Computed values

r2SCAN gives La2Ni4InGa in P-3m1 an imaginary part of the interband dielectric function at 3 eV of 11 and an imaginary part of the interband dielectric function at 5 eV of 7.1.

r2SCAN gives La3Pd7Si4 in C2/m an imaginary part of the interband dielectric function at 3 eV of 12 and an imaginary part of the interband dielectric function at 5 eV of 7.2.

r2SCAN gives As₃GeP₂Zr₆ in C2/m an imaginary part of the interband dielectric function at 0.5 eV of 84, an imaginary part of the interband dielectric function at 0.75 eV of 26, an imaginary part of the interband dielectric function at 1 eV of 20, an imaginary part of the interband dielectric function at 1.25 eV of 23, an imaginary part of the interband dielectric function at 1.5 eV of 19 and an imaginary part of the interband dielectric function at 2 eV of 15.

r2SCAN predicts that In₅IrRh₄ in P4/mmm has an imaginary part of the interband dielectric function at 0.5 eV of 24, an imaginary part of the interband dielectric function at 0.75 eV of 17, an imaginary part of the interband dielectric function at 1 eV of 18, an imaginary part of the interband dielectric function at 1.25 eV of 18, an imaginary part of the interband dielectric function at 1.5 eV of 16 and an imaginary part of the interband dielectric function at 2 eV of 14.